Simulation summary

PBEsol predicts that neutral aluminum on the nickel site (AlNi) (12-fold site) in Al5 Ni2 (space group P6₃/mmc, hexagonal) (28-atom simulation cell) has a DOS near EF (about ±0.4 eV) of 0.344 states/eV per atom.
WC gives a neutral C vacancy (next to 4 Mo and 2 W) in WMoC2 (space group Pmm2) (32-atom cell, from the pure elements) (remark: doubtful: it includes the strain energy of another functional's geometry) an E_f of 2.55 eV.
PBE predicts that Se1 Te2 (space group P1, triclinic) has a mass density of 5.751 g cm⁻³, a nearest-neighbor distance averaged over all atoms of 2.678 Å, an average distance between Te and its 2 nearest neighbours of 2.771 Å and an average distance between Se and its 2 nearest neighbours of 2.678 Å.
MACE-MPA-0 (machine-learned potential) gives a 2D sheet of Al1 Sb1 (space group R-3m, rhombohedral) (1L) (remark: doubtful: it includes the strain energy of another functional's geometry) an E_f of 0.18 eV atom⁻¹.
PBEsol predicts that the (110) surface of Sr (space group Im-3m) (13.2 Å film) has a work function of 2.54 eV. In experiments on Sr (phase not stated), the work function is 2.59 eV (polycrystal, less well substantiated, thermionic).
LDA predicts that the (010) surface of FeB-type TiSi (space group Pnma) (9.1 Å film) has a DOS near EF (about ±0.2 eV) of 0.610 states/eV per atom.
r²SCAN+D3(BJ)-ATM gives the (11-20) face of As2 B1 Ga2 Sb1 (space group P3m1, trigonal) (slab thickness = 3.9 Å) an E_surf of 0.70 J m-2.
PBEsol predicts that O substituting for N (site 2 of 2) in Hf5ZrN6 (space group C2/m) (5.56% O) has an a-axis length of 5.511 Å, a b lattice parameter of 9.547 Å, a c-axis length of 5.521 Å, a doped-site bond distance d_avg, averaged over the 6 nearest neighbours of 2.326 Å and a change in average atomic volume of 0.111 %.
SevenNet-0 (machine-learned potential) gives the (010) face of Ge1 O4 Ti1 (space group Cmmm, orthorhombic) (slab thickness = 9.6 Å) an E_surf of 0.83 J m-2.
PBEsol predicts that the neutral arsenic vacancy (VAs) (next to 1 Ga and 3 In) in As3 Ga2 In1 (space group Cm, monoclinic) (biaxially strained by +0.8% in the (10-10) plane ({211} in cubic notation), cell of 24 atoms, elemental reference states) has an E_f of 2.04 eV.
MACE-MPA-0 (machine-learned potential) predicts that Ag4 O1 S1 (space group P-43m, cubic) has a volume of 22.5 Å^3/atom.
PBEsol+D3(BJ) gives the (111) surface of LaIn3 (space group Pm-3m) (8.2 Å film) a DOS near EF (about ±0.2 eV) of 0.891 states/eV per atom.
r²SCAN predicts that a tungsten-for-titanium substitution (WTi) in ordered Hf₁.₅Ti₀.₅AlC (space group P3m1, trigonal) (1/4 substitution) has an a-axis length of 3.211 Å, a c-axis length of 14.11 Å, a doped-site bond distance d_avg, averaged over the 3 nearest neighbours of 2.128 Å and a change in average atomic volume of -0.766 %.
r²SCAN+SOC gives the (010) face of Ni1 Pt1 Si2 (space group Pmc2₁, orthorhombic) (slab thickness = 11.6 Å) a work function of 4.72 eV.
r²SCAN gives the (101) surface of Th2Cu (space group I4/mcm) (11.1 Å film) a work function of 3.15 eV.
PET-OMAD-S (machine-learned potential) gives C1 Hf1 N3 Zr3 (space group Amm2, orthorhombic) an E_f of -1.76 eV atom⁻¹.
PBE0@PBE predicts that the (100) face of C1 N4 Si2 (space group Aea2, orthorhombic) (slab thickness = 5.5 Å) has an ionization energy of 7.68 eV.
r²SCAN predicts that a neutral In vacancy (site 2 of 2) in Sc4In3N7 (space group C2/m) (42-atom cell, from the pure elements) (remark: doubtful: it includes the strain energy of another functional's geometry) has an E_f of 4.74 eV.
WC predicts that Pt1 Sn4 (space group Ccce, orthorhombic) has a DOS near EF (about ±0.2 eV) of 0.303 states/eV per atom.
r²SCAN predicts that the neutral nickel vacancy (Vac_Ni) in MoPt2-type VNi₂ (27-atom simulation cell) has a DOS near EF (about ±0.4 eV) of 0.840 states/eV per atom.
PBEsol gives the (001) surface of pyrite-type PtSb2 (space group Pa-3) (9.7 Å film) a DOS near EF (about ±0.2 eV) of 0.351 states/eV per atom.
r²SCAN gives neutral germanium on the palladium site (GePd) in Ge1 Ir1 Pd1 (space group P4/nmm, tetragonal) (24-atom simulation cell, with respect to the elemental phases) (remark: doubtful: the cell's symmetry or starting geometry may have kept it from a lower structure) an E_f of -0.11 eV.
PBE predicts that the neutral indium vacancy (VIn) in In1 Pt1 Sc1 (space group P31m, trigonal) (27-atom simulation cell, with respect to the elemental phases) (remark: doubtful: it includes the strain energy of another functional's geometry) has an E_f of 1.70 eV.
PBEsol predicts that the (110) face of O4 Si1 Zr1 (space group F-43m, cubic) (slab thickness = 5.8 Å) has an E_surf of 1.41 J m-2.